DFT results

At the r2SCAN meta-GGA level, Al on In's site with added F near the interface of amorphous HfO2 on amorphous In2O3 (3.0 Å into the amorphous In2O3 from interface 1) (remark: one site in one model; not checked against measurements) shows an Eb (positive if bound) vs. interstitial F 5.8 Å into amorphous In₂O₃, EF at the valence band maximum of amorphous In₂O₃ of 0.54 eV.